Calculated properties

When a free-standing 0.23 nm thick (110) film of Ta [Im-3m] (1 atomic layer, 300 K, current along [001]) is calculated with DFT-r2SCAN (remark: not checked against measurements), the ballistic conductance per width G/W at -0.2 eV relative to the Fermi level is 8.35 G₀/nm, the ballistic conductance per width G/W at -0.1 eV relative to the Fermi level is 8.15 G₀/nm, the ballistic conductance per width G/W at +0.1 eV relative to the Fermi level is 8.02 G₀/nm and the ballistic conductance per width G/W at +0.2 eV relative to the Fermi level is 8.02 G₀/nm.
When a vacancy of O in monoclinic ZrO2 [P21/c] (charge -1, spin 1/2, on the O site with 4 Zr at a mean 2.21 Å, about C1 symmetry, nucleus: Zr with 6 O at 2.03 to 2.32 Å, 3.31 Å from the atom with the most spin) is calculated with r²SCAN on HSE06 geometries (remark: hardly checked against measurements for such a metal; the orbital term is left out, and may be large; the isotropic part lacks core polarization; in a test radical the isotropic part was over 25% off the all-electron value), the b(⁹¹Zr) (axial hf coupling, A∥ = a + 2b) is 3.30 MHz.
When (1,3-cyclohexadiene)(methylcyclopentadienyl)iridium adsorbed on α-cristobalite SiO2(101) with 4.9 single silanols per nm² (coverage 0.61 per nm², intact) is calculated with ωB97M-V//r²SCAN+rVV10 (remark: the same calculation in r2SCAN+rVV10 missed its lab check), the adsorption energy E$_{ads}$ (negative = exothermic) is -0.97 eV.
When an O atom (bonded to 1 Ga and 3 Zn at 1.82 to 2.01 Å) in amorphous indium gallium zinc oxide with an atomic ratio of In:Ga:Zn = 1:1:4 (defect-free, quenched sample 3) is calculated with r²SCAN with semicore states (remark: such values missed their lab check; a learned potential made the glass), the oxygen-17 quadrupolar coupling C_Q is -2.93 MHz.